Calculated properties

| Compound | Symmetry | Functional | Result | experiment |
|---|---|---|---|---|
| Cu16AuB15S32 | P-4, no. 81 | r²SCANh | density 4.33 g/cm³; signed distance to the hull of all other phases (positive above) 32 meV/atom | - |
| YCu3O6 | I41/a, no. 88 | r²SCAN+U | density 5.53 g/cm³; signed distance to the hull of all other phases (positive above) 117 meV/atom | - |
| CdTe2 | Pa-3, no. 205 | r²SCAN+rVV10 | density 6.62 g/cm³; signed distance to the hull of all other phases (positive above) 39 meV/atom; cohesive energy of the solid 2.42 eV atom⁻¹ | - |
| Pt2Sc2O7 | Fd-3m, no. 227 | r2SCAN | density 8.20 g/cm³; signed distance to the hull of all other phases (positive above) -57 meV/atom; cohesive energy of the solid 5.72 eV atom⁻¹ | - |
| A-type yttrium(III) oxide | P-3m1, no. 164 | r2SCAN | density 5.54 g/cm³; cohesive energy of the solid 7.16 eV atom⁻¹ | Y2O3 (Ia-3): cohesive energy 7.257 eV per atom (heats of formation); Y2O3 (cubic, Ia-3): density 5.03 g/cm³ (theoretical density) |
| FrIr2B2 | I4/mmm, no. 139 | r²SCAN+rVV10 | density 10.02 g/cm³; signed distance to the hull of all other phases (positive above) -31 meV/atom; electronic DOS g(EF) 0.27 per eV per atom | - |
| LiInHf2S6 | I41/amd, no. 141 | r²SCAN+rVV10 | density 5.09 g/cm³; signed distance to the hull of all other phases (positive above) 25 meV/atom; cohesive energy of the solid 5.12 eV atom⁻¹ | - |
| Ni9Zn11 | P4/m, no. 83 | r2SCAN | density 8.80 g/cm³; cohesive energy of the solid 3.13 eV atom⁻¹; electronic DOS g(EF) 0.302 per eV per atom | - |
| Ti35N36 | P3m1, no. 156 | r2SCAN | density 5.38 g/cm³; signed distance to the hull of all other phases (positive above) 35 meV/atom; cohesive energy of the solid 6.63 eV atom⁻¹; electronic DOS g(EF) 0.40 per eV per atom | - |
| LaCo2B2 | I4/mmm, no. 139 | r²SCAN+rVV10 | density 7.08 g/cm³; signed distance to the hull of all other phases (positive above) -50 meV/atom; cohesive energy of the solid 5.80 eV atom⁻¹; electronic DOS g(EF) 0.40 per eV per atom | - |
| GdSc15O24 | P1 | r2SCAN | density 4.08 g/cm³; signed distance to the hull of all other phases (positive above) 78 meV/atom; cohesive energy of the solid 7.09 eV atom⁻¹ | - |
| InAlSb2 | I-42d, no. 122 | r²SCAN+rVV10 | density 5.05 g/cm³; signed distance to the hull of all other phases (positive above) -2 meV/atom; cohesive energy of the solid 3.22 eV atom⁻¹ | - |
| Ti3Al2Si4 | Amm2, no. 38 | r2SCAN | density 3.90 g/cm³; signed distance to the hull of all other phases (positive above) 29 meV/atom; cohesive energy of the solid 4.96 eV atom⁻¹; electronic DOS g(EF) 0.41 per eV per atom | - |
| AlCr4Te4 | I4/m, no. 87 | r2SCAN | density 6.04 g/cm³; signed distance to the hull of all other phases (positive above) 184 meV/atom; cohesive energy of the solid 3.18 eV atom⁻¹; electronic DOS g(EF) 0.55 per eV per atom | - |
| NaZn2Ta2F15 | R-3c, no. 167 | r2SCAN | density 4.62 g/cm³; signed distance to the hull of all other phases (positive above) 50 meV/atom; cohesive energy of the solid 4.82 eV atom⁻¹ | - |
| V2Mo3O12 | C2/c, no. 15 | r²SCAN+U | density 3.31 g/cm³; signed distance to the hull of all other phases (positive above) 29 meV/atom | - |
| InGa3S5 | C2, no. 5 | r²SCAN+rVV10 | density 3.92 g/cm³; cohesive energy of the solid 3.76 eV atom⁻¹ | - |
| Hf13Mo3N16 | Cmmm | r2SCAN | density 11.55 g/cm³; signed distance to the hull of all other phases (positive above) 114 meV/atom; cohesive energy of the solid 7.11 eV atom⁻¹; electronic DOS g(EF) 0.16 per eV per atom | - |
| BaWS4 | Pnna | r2SCAN | density 4.21 g/cm³; signed distance to the hull of all other phases (positive above) 25 meV/atom; cohesive energy of the solid 4.91 eV atom⁻¹ | - |
| Li2Pt2Ti2O9 | P-1, no. 2 | r2SCAN | density 6.71 g/cm³; signed distance to the hull of all other phases (positive above) 102 meV/atom; cohesive energy of the solid 5.26 eV atom⁻¹ | - |
| WSiO4 | Cmcm | r²SCAN+U | density 6.55 g/cm³; signed distance to the hull of all other phases (positive above) 130 meV/atom | - |
| mercury(II) metavanadate | Ccce, no. 68 | r²SCAN+rVV10 | density 5.86 g/cm³; signed distance to the hull of all other phases (positive above) 157 meV/atom; cohesive energy of the solid 5.02 eV atom⁻¹ | - |
| Ni20Zn3B6 | Fm-3m, no. 225 | r2SCAN | density 8.49 g/cm³; signed distance to the hull of all other phases (positive above) -13 meV/atom; cohesive energy of the solid 4.91 eV atom⁻¹; electronic DOS g(EF) 0.46 per eV per atom | - |
| KMnS2 | I-42d, no. 122 | r2SCAN | density 2.75 g/cm³; signed distance to the hull of all other phases (positive above) 77 meV/atom; cohesive energy of the solid 3.60 eV atom⁻¹ | - |
| CsTa9W4GaBi4 | Pmmm, no. 47 | r2SCAN | density 13.01 g/cm³; signed distance to the hull of all other phases (positive above) 107 meV/atom; cohesive energy of the solid 6.16 eV atom⁻¹; electronic DOS g(EF) 0.28 per eV per atom | - |
| La3BiS6 | P21/m, no. 11 | r2SCAN | density 5.27 g/cm³; signed distance to the hull of all other phases (positive above) 51 meV/atom; cohesive energy of the solid 5.12 eV atom⁻¹ | - |
| Ca2SnTe3 | Immm | r²SCAN+rVV10 | density 4.99 g/cm³; signed distance to the hull of all other phases (positive above) 27 meV/atom; cohesive energy of the solid 3.90 eV atom⁻¹ | - |
| Ti7CuAl4 | Pm | r2SCAN | density 4.35 g/cm³; signed distance to the hull of all other phases (positive above) 73 meV/atom; cohesive energy of the solid 4.54 eV atom⁻¹; electronic DOS g(EF) 0.60 per eV per atom | - |
| Ce2Y2O7 | Fd-3m, no. 227 | r²SCAN+rVV10 | density 6.13 g/cm³; signed distance to the hull of all other phases (positive above) 146 meV/atom; cohesive energy of the solid 7.09 eV atom⁻¹ | - |
| Er8WMo7O24 | P1, no. 1 | r²SCAN+U | density 8.81 g/cm³; signed distance to the hull of all other phases (positive above) 33 meV/atom | - |
| K8Ag8Mg8HfSn7O32 | P1 | r²SCAN+rVV10 | density 5.66 g/cm³; signed distance to the hull of all other phases (positive above) 13 meV/atom; cohesive energy of the solid 4.60 eV atom⁻¹ | - |
| Na2Cu2MgZnTe4 | Pm | r2SCAN | density 4.85 g/cm³; signed distance to the hull of all other phases (positive above) 37 meV/atom; cohesive energy of the solid 2.88 eV atom⁻¹ | - |